SG4 predicts that Sc2TeSe in P-6m2 (+1.5% uniaxial strain along [0001]) has a density of states within about 0.2 eV of the Fermi level of 0.775 states/eV per atom, a mean Fermi velocity of 3.067 10⁵ m/s, an energy relative to the unstrained cell of 1.377 meV/atom and a uniaxial stress, positive in tension of 1.023 GPa. SevenNet-l3i5+D3(BJ) (machine-learned potential) gives ScPdP in F-43m a volume of 18.3 Å³/atom. PET-OMat-S (machine-learned potential) gives Pt<sub>8</sub>Ga in I4/mmm a bulk modulus of 228 GPa. HSE06 gives Lu<sub>2</sub>CS in P6<sub>3</sub>/mmc (fixed Sc<sub>2</sub>CS cell) a computed band gap of 0.00 eV.